{"compound": "orthorhombic BiCuS2", "space_group": "Pnma, #62", "method": "r²SCAN", "magnetic moment [μB/atom]": 0.00}
{"compound": "Sn4Se4Br", "space_group": "I4/m", "system": "element: Sn", "method": "r2SCAN+rVV10, calibrated", "isomer shift of ¹¹⁹Sn [mm/s]": 3.43}
{"compound": "tetragonal Li4Ca3", "space_group": "I4/mmm, #139", "method": "phonons alone in r2SCAN, at 300 K", "mean free path of electrons at 300 K in r2SCAN, with any correction for spin-orbit coupling [nm]": 17.3, "phonon-limited resistivity at 300 K in r2SCAN, with any correction for spin-orbit coupling [μΩ cm]": 8.16}
{"compound": "tetragonal YSi2", "method": "r²SCAN", "redness a* less yellowness b*": -7.9}
{"compound": "monoclinic Na4Mn5O12", "space_group": "C2, #5", "method": "HSE06", "calculated band gap [eV]": 3.06}
{"compound": "hexagonal Rb2MnF6", "experiment": "refractive index 1.5 (hexagonal, K2MnF6 type, approximate, mean of weakly birefringent crystal)", "method": "HSE06 with independent particles, at long wavelengths", "long-wave birefringence by independent particles on HSE06's bands": 0.002, "long-wave refractive index by independent particles on HSE06's bands": 1.50}
{"compound": "tetragonal Fe2Zn3", "space_group": "I4/mmm, #139", "method": "r2SCAN, for the best-conducting or the mean polarisation", "remark": "above a zero of ε1 at 4.85 eV that is too damped to count", "energy of the lowest plasmon for the best-conducting or the mean polarisation [eV]": 14.38}
{"compound": "Hf3AlC2 MAX phase", "space_group": "P63/mmc", "system": "wavelength: 580, thickness: 10", "method": "r2SCAN, for the best-conducting or the mean polarisation", "remark": "above a zero of ε1 at 1.66 eV that is too damped to count", "energy of the lowest plasmon for the best-conducting or the mean polarisation [eV]": 17.93}
{"compound": "X2-Lu2SiO5", "space_group": "C2/c, #15", "system": "temperature: 300, mass of: Lu, mass: 45.0", "method": "Boltzmann equation in r2SCAN, with Lu's mass set to 45", "share of the lattice thermal conductivity that is tunnelling between modes at 300 K by the Boltzmann equation in r2SCAN, with one element's mass changed [%]": 15.40, "share of the heat-carrying phonons' scattering that is by four-phonon collisions at 300 K by the Boltzmann equation in r2SCAN, with one element's mass changed [%]": 9.1, "free path beyond which half of the heat is carried at 300 K by the Boltzmann equation in r2SCAN, with one element's mass changed [nm]": 21.4, "lattice thermal conductivity along a at 300 K by the Boltzmann equation in r2SCAN, with one element's mass changed [W/(m K)]": 4.53, "lattice thermal conductivity along b at 300 K by the Boltzmann equation in r2SCAN, with one element's mass changed [W/(m K)]": 4.83, "lattice thermal conductivity along c at 300 K by the Boltzmann equation in r2SCAN, with one element's mass changed [W/(m K)]": 4.32}
{"compound": "Cu2MnAlSe4", "space_group": "I-4", "method": "r2SCAN, from the optical spectrum", "plasma energy of the free electrons [eV]": 2.11}
{"compound": "spinel CoCr2O4", "space_group": "Fd-3m", "method": "r2SCAN+U", "remark": "without scattering by spins", "lattice thermal conductivity along a at 300 K by the Boltzmann equation in r2SCAN+U [W/(m K)]": 54.06, "lattice thermal conductivity along b at 300 K by the Boltzmann equation in r2SCAN+U [W/(m K)]": 54.06, "lattice thermal conductivity along c at 300 K by the Boltzmann equation in r2SCAN+U [W/(m K)]": 54.06, "lattice thermal conductivity in its best direction at 300 K by the Boltzmann equation in r2SCAN+U [W/(m K)]": 54.06, "mean lattice thermal conductivity with one isotope of each element at 300 K by the Boltzmann equation in r2SCAN+U [W/(m K)]": 54.49}
{"compound": "MgCd4Se5", "space_group": "I-4", "method": "Slack's formula on r2SCAN+rVV10's elastic constants", "lattice thermal conductivity at 300 K by Slack's formula [W/(m K)]": 0.7}
{"compound": "Pb2Bi2Te4S", "space_group": "P-3m1", "method": "Boltzmann equation in r2SCAN+rVV10", "share of the lattice thermal conductivity that is tunnelling between modes at 300 K by the Boltzmann equation in r2SCAN [%]": 19.00, "mean width of the phonons, as a share of their frequency, at 300 K by the Boltzmann equation in r2SCAN [%]": 4.80, "mean lattice thermal conductivity at 300 K by the Boltzmann equation in r2SCAN [W/(m K)]": 0.90}
{"compound": "zinc-blende CdS", "space_group": "F-43m", "system": "temperature: 300, bands: hse06, carriers: holes, doping: 19", "method": "phonons at Γ and the response to a field (r2SCAN+rVV10)", "static permittivity, as AMSET was given it": 8.9, "polar phonon's effective energy [meV]": 37}
{"compound": "InGeTe3", "space_group": "P-31m", "method": "r2SCAN with independent particles and HSE06's gap, at long wavelengths", "long-wave birefringence by independent particles": 0.237, "long-wave refractive index by independent particles": 3.57}
{"compound": "orthorhombic LuMnSi", "space_group": "Pnma, #62", "method": "r²SCAN", "shear modulus [GPa]": 67, "Young's modulus [GPa]": 162}
{"compound": "monoclinic Ag2CdGeTe3S", "space_group": "Cm, #8", "method": "r2SCAN+rVV10", "formation energy [eV/atom]": -0.21}
{"compound": "monoclinic ZnSbO2Cl", "space_group": "P21/m, #11", "method": "HSE06", "calculated band gap [eV]": 3.90}
{"compound": "trigonal BaCa2Sb2", "space_group": "P-3m1, #164", "method": "r2SCAN+rVV10", "magnetic moment [μB/atom]": 0.00}
{"compound": "tetragonal Ti3Tl", "space_group": "I4/mmm, #139", "method": "r²SCAN", "volume [Å³/atom]": 18.4}
{"compound": "spinel ZnFe2O4", "method": "Boltzmann equation in r2SCAN+U", "share of the lattice thermal conductivity that is tunnelling between modes at 300 K by the Boltzmann equation in r2SCAN+U [%]": 2.97, "mean width of the phonons, as a share of their frequency, at 300 K by the Boltzmann equation in r2SCAN+U [%]": 1.86}
{"compound": "Na2N2F", "space_group": "R-3m", "method": "r2SCAN+rVV10", "remark": "the magnetic order is undecided", "largest atomic moment [μB]": 0.04, "magnetisation [T]": 0.05, "size of the spin polarisation at Fermi level [%]": 45}
{"compound": "Zn5Te4Se", "space_group": "P3m1", "method": "DD-r2SCANH with spin-orbit coupling", "excess of the least direct gap over the band gap by DD-r2SCANH [eV]": 0.00}
{"compound": "BiGa2Se4", "space_group": "P4/nnc", "method": "HSE06", "calculated band gap [eV]": 2.81}
{"compound": "monoclinic CuZnGaSe3", "space_group": "Cm, #8", "method": "r2SCAN+rVV10", "density [g/cm³]": 5.52, "energy above competing phases [meV/atom]": 15, "cohesive energy [eV/atom]": 3.46}
{"compound": "orthorhombic Lu2SnO5", "space_group": "Cmcm, #63", "method": "TASK", "calculated excess of the least direct gap over the band gap in TASK [eV]": 0.14}
{"compound": "V2ZnC MAX phase", "method": "r²SCAN", "density [g/cm³]": 6.28, "energy above competing phases [meV/atom]": 3, "states at Fermi level [per eV per atom]": 0.42}
{"compound": "orthorhombic YCoAl2", "space_group": "Cmcm, #63", "method": "PBEsol", "magnetic moment [μB/atom]": 0.00}
{"compound": "double perovskite Ba2MnMoO6", "space_group": "Fm-3m", "method": "r2SCAN+U", "shear modulus [GPa]": 68, "Young's modulus [GPa]": 175}
{"compound": "monoclinic LiCdInSe3", "space_group": "Cm, #8", "method": "r2SCAN+rVV10 with independent particles and HSE06's gap, at long wavelengths", "long-wave birefringence by independent particles": 0.032, "long-wave refractive index by independent particles": 2.39}
{"compound": "hexagonal WSi2", "method": "evGW0 from r2SCAN", "least direct gap by evGW0 [eV]": 0.88}
{"compound": "MgV2O5", "space_group": "Cmcm", "method": "r2SCAN+U", "mean linear thermal expansion at 300 K in the full quasi-harmonic approximation by r2SCAN+U [10⁻⁶/K]": 4.7, "share of the positive part of the expansion at 300 K that modes with a negative Grüneisen parameter cancel, by r2SCAN+U [%]": 20}